At the rev-vdW-DF2 level, CH2C(O)CHCO* → CHC(O)CHCO* + H* on Ru(10-11) (remark: this method missed its lab check) shows an E_a from the adsorbed reactant of 0.86 eV. According to rev-vdW-DF2, NHNH* → NHN* + H* on Mo(321) (remark: this method missed its lab check) has an E_a from the adsorbed reactant of 1.04 eV and an E_TS − E(gas-phase reactant) of -2.55 eV.